{"compound": "InNi2PdSb", "space_group": "#156", "system": "under 10 GPa pressure", "method": "HSE06", "wavenumber of the lowest-lying optical phonon at the Brillouin zone centre (negative if imaginary) [1/cm]": 97.99}
{"compound": "RbMgBi", "space_group": "P4/nmm", "system": "-2.25% biaxial strain in the (110) plane, other dimensions held", "method": "PBEsol", "wavenumber of the lowest-lying optical phonon at the Brillouin zone centre (negative if imaginary) [1/cm]": 51.52}